Simulation summary

Q: What does r2SCAN+rVV10 with HSE06 band edges give for the rock-salt NiO (100)/cubic ZnGa2O4 (100) heterointerface?
A: The VBO (NiO − ZnGa2O4) is 2.86 eV and the CBO (NiO − ZnGa2O4) is 3.07 eV.

Q: What does r2SCAN+rVV10 with dielectric-dependent hybrid r2SCAN band edges give for the cubic InP (110)/tetragonal InGaAs2 (100) [zincblende (110)] heterointerface (remark: not checked against measurements)?
A: The VBO (InP − InGaAs2) is -0.53 eV and the CBO (InP − InGaAs2) is 0.42 eV.

Task: estimate the r2SCAN+rVV10 with HSE06 band edges result for the tetragonal Cu2CdGeSe4 (001)/tetragonal InPS4 (100) heterointerface.
Answer: VBO (Cu2CdGeSe4 − InPS4) 2.41 eV and CBO (Cu2CdGeSe4 − InPS4) -0.22 eV

Task: estimate the r2SCAN+rVV10 with HSE06 band edges result for the orthorhombic CaZrO3 (010)/trigonal SrMg2Sb2 (0001) heterointerface.
Answer: VBO (CaZrO3 − SrMg2Sb2) -4.03 eV and CBO (CaZrO3 − SrMg2Sb2) 0.31 eV

Q: What does r2SCAN+rVV10 with HSE06 band edges give for F-43m SiGe(110) on Pca21 Bi2MoO6(100)?
A: The VBO (SiGe − Bi2MoO6) is 2.60 eV and the CBO (SiGe − Bi2MoO6) is 0.56 eV.

Task: estimate the r2SCAN+rVV10 with HSE06 band edges result for the ferroelectric orthorhombic HfO2 (110)/rhombohedral BaTiO3 (11-20) heterointerface.
Answer: VBO (HfO2 − BaTiO3) -0.76 eV and CBO (HfO2 − BaTiO3) 1.61 eV

Q: What does r2SCAN+rVV10 with HSE06 band edges give for I-4 Cu2ZnSnSe4(100) on I4/mmm Ba4As2O(001)?
A: The VBO (Cu2ZnSnSe4 − Ba4As2O) is -0.61 eV and the CBO (Cu2ZnSnSe4 − Ba4As2O) is -0.98 eV.

Q: What does r2SCAN+rVV10 with HSE06 band edges give for the rhombohedral BaNiF6 (11-20)/hexagonal GaS (0001) heterointerface?
A: The VBO (BaNiF6 − GaS) is -3.39 eV and the CBO (BaNiF6 − GaS) is -1.69 eV.

Task: estimate the r2SCAN+rVV10 with HSE06 band edges result for the fluorite CaF2 (110)/rhombohedral MgTiO3 (01-12) heterointerface.
Answer: VBO (CaF2 − MgTiO3) -2.30 eV and CBO (CaF2 − MgTiO3) 1.93 eV

Q: What does r2SCAN+rVV10 with HSE06 band edges give for the tetragonal ScPO4 (110)/wurtzite-derived Zn2PN3 (100) heterointerface?
A: The VBO (ScPO4 − Zn2PN3) is -3.95 eV and the CBO (ScPO4 − Zn2PN3) is -1.45 eV.

Q: What does r2SCAN+rVV10 with HSE06 band edges give for F-43m CdSe(110) on P-4m2 InGaAs2(100) [zincblende (110)], fit 3 (remark: this method missed its lab check)?
A: The VBO (CdSe − InGaAs2) is -1.05 eV and the CBO (CdSe − InGaAs2) is -0.22 eV.

Q: What does r2SCAN+rVV10 with HSE06 band edges give for the tetragonal Ba4Sb2O (001)/tetragonal AlInAs2 (001) [zincblende (100)] heterointerface?
A: The VBO (Ba4Sb2O − AlInAs2) is 0.41 eV and the CBO (Ba4Sb2O − AlInAs2) is -0.03 eV.

Task: estimate the r2SCAN+rVV10 with HSE06 band edges result for the rhombohedral Sr2NI (0001)/tetragonal Ca4As2O (101) heterointerface.
Answer: VBO (Sr2NI − Ca4As2O) -2.17 eV and CBO (Sr2NI − Ca4As2O) -1.23 eV

Task: estimate the r2SCAN+rVV10 with HSE06 band edges result for the orthorhombic SiS2 (100)/rhombohedral AgScO2 (0001) heterointerface.
Answer: VBO (SiS2 − AgScO2) -2.63 eV and CBO (SiS2 − AgScO2) -2.28 eV

Task: estimate the r2SCAN+rVV10 with HSE06 band edges result for the rhombohedral Bi2Te2Se (0001)/cubic LaAlO3 (110) heterointerface.
Answer: VBO (Bi2Te2Se − LaAlO3) 2.02 eV

Q: What does r2SCAN+rVV10 with HSE06 band edges give for Pnma Ca3AsN(110) on I41/amd HfSiO4(100)?
A: The VBO (Ca3AsN − HfSiO4) is 5.55 eV and the CBO (Ca3AsN − HfSiO4) is -0.11 eV.

Task: estimate the r2SCAN+rVV10 with HSE06 band edges result for the monoclinic LuNbO4 (110)/monoclinic Ag2SiS3 (001) heterointerface.
Answer: VBO (LuNbO4 − Ag2SiS3) -1.50 eV and CBO (LuNbO4 − Ag2SiS3) 1.20 eV

Task: estimate the r2SCAN+rVV10 with dielectric-dependent hybrid r2SCAN band edges result for the tetragonal ZnSnAs2 (110)/tetragonal CdGeAs2 (110) heterointerface (remark: not checked against measurements).
Answer: VBO (ZnSnAs2 − CdGeAs2) 0.06 eV and CBO (ZnSnAs2 − CdGeAs2) 0.23 eV

Task: estimate the r2SCAN+rVV10 with HSE06 band edges result for the rhombohedral AlF3 (10-14)/rhombohedral KLuS2 (10-14) heterointerface.
Answer: VBO (AlF3 − KLuS2) -6.28 eV and CBO (AlF3 − KLuS2) 1.18 eV

Task: estimate the r2SCAN+rVV10 with HSE06 band edges result for the cubic InAs (100)/sodalite-type Ca4Al6O13 (100) heterointerface.
Answer: VBO (InAs − Ca4Al6O13) 2.89 eV and CBO (InAs − Ca4Al6O13) -2.42 eV

Q: What does r2SCAN+rVV10 with HSE06 band edges give for the hexagonal BaAgSb (11-20)/orthorhombic Sr3P4 (100) heterointerface?
A: The VBO (BaAgSb − Sr3P4) is 1.60 eV and the CBO (BaAgSb − Sr3P4) is 0.45 eV.

Task: estimate the r2SCAN+rVV10 with HSE06 band edges result for the orthorhombic CaZrO3 (010)/cubic PbTiO3 (100) heterointerface.
Answer: VBO (CaZrO3 − PbTiO3) -1.07 eV and CBO (CaZrO3 − PbTiO3) 1.86 eV

Task: estimate the r2SCAN+rVV10 result for P-4m2 InGaP2(112) [zincblende (110)] on I-42d CdSiAs2(110), fit 3 (remark: not checked against measurements).
Answer: VBO (InGaP2 − CdSiAs2) -0.16 eV and CBO (InGaP2 − CdSiAs2) 0.11 eV

Q: What does HSE give for P-4m2 AlInAs2(112) [zincblende (110)] on I-42d AgInS2(110), fit 3 (remark: not checked against measurements)?
A: The VBO (AlInAs2 − AgInS2) is 0.81 eV and the CBO (AlInAs2 − AgInS2) is 0.76 eV.

Task: estimate the r2SCAN+rVV10 with HSE06 band edges result for the monoclinic AlGa3N4 (010) [wurtzite (11-20)]/tetragonal BaO2 (001) heterointerface.
Answer: VBO (AlGa3N4 − BaO2) 1.18 eV and CBO (AlGa3N4 − BaO2) 1.06 eV

Task: estimate the r2SCAN+rVV10 with HSE06 band edges result for the tetragonal NbO2 (100)/tetragonal MgF2 (100) heterointerface.
Answer: VBO (NbO2 − MgF2) 6.21 eV and CBO (NbO2 − MgF2) -1.90 eV

Q: What does r2SCAN+rVV10 with HSE06 band edges give for P-3m1 BaMg2As2(10-11) on Pna21 BeSiN2(100)?
A: The VBO (BaMg2As2 − BeSiN2) is 1.91 eV and the CBO (BaMg2As2 − BeSiN2) is -3.02 eV.

Task: estimate the r2SCAN+rVV10 with HSE06 band edges result for the cubic GaSb (110)/tetragonal AlInAs2 (112) [zincblende (110)] heterointerface, lattice match 2 (remark: not checked against measurements).
Answer: VBO (GaSb − AlInAs2) 0.87 eV and CBO (GaSb − AlInAs2) 0.08 eV

Q: What does r2SCAN+rVV10 with HSE06 band edges give for the rhombohedral RbHoO2 (10-14)/rhombohedral BaTiF6 (10-10) heterointerface (remark: 4f levels left out)?
A: The VBO (RbHoO2 − BaTiF6) is 5.22 eV and the CBO (RbHoO2 − BaTiF6) is 3.65 eV.

Q: What does r2SCAN+rVV10 with HSE06 band edges give for the orthorhombic Sr2Si (001)/rhombohedral RbLuO2 (10-11) heterointerface?
A: The VBO (Sr2Si − RbLuO2) is 3.89 eV and the CBO (Sr2Si − RbLuO2) is -0.48 eV.

Task: estimate the r2SCAN+rVV10 result for the tetragonal AgGaS2 (103)/tetragonal CuInSe2 (103) heterointerface (remark: not checked against measurements).
Answer: VBO (AgGaS2 − CuInSe2) -0.83 eV and CBO (AgGaS2 − CuInSe2) 0.74 eV

Task: estimate the r2SCAN+rVV10 with HSE06 band edges result for the tetragonal AlInAs2 (001) [zincblende (100)]/monoclinic AlNbO4 (001) heterointerface.
Answer: VBO (AlInAs2 − AlNbO4) 4.05 eV and CBO (AlInAs2 − AlNbO4) 0.34 eV